Calculated properties

* SnC (space group P63mc, #186), neutral Sn vacancy (VSn) (site 1 of 2), 32-atom cell, C-rich: LDA (remark: doubtful: it includes the strain energy of another functional's geometry) energy of formation 8.11 eV